Simulation summary

1. orthorhombic C1 Pb1 Si4 (Imm2), uniaxially strained by -2.4% along [010]: r2SCAN cell length b 3.796 angstrom, ρ 4.823 g/cc, average nearest-neighbour interatomic distance 2.200 angstrom, avg. transverse strain εT 0.628 %
2. tetragonal Cu1 Pt1 W2 (P4/mmm): HSE06 (remark: doubtful) DOS near EF (about ±0.2 eV) 0.670 states/eV per atom, ⟨vF⟩ 4.375 10⁵ m/s